Formula & Space group & Case & Theory & Remark & Net spin on all the Hf atoms [electrons] & Net spin on all the Mn atoms [electrons] & Net spin on all the O atoms [electrons] \\
\hline
monoclinic HfO2 & P21/c & Mn_{Hf} center, charge state +1, total spin 2, approximate point group C1 & DD-PBE0 on HSE06 geometries & the ground state is unsure & -0.01 & 3.00 & 1.00 \\